DFT results

At the rVV10 level, a 2D sheet of rhombohedral GeBi2Te4 [R-3m] (1 layer) shows a hole mass (harmonic mean over directions) of 0.548 m_e. According to DFT-PBE, tetragonal Sr2HfSnO6 [I4/m] (remark: doubtful) has a hole mass (harmonic mean over directions) of 2.104 m_e.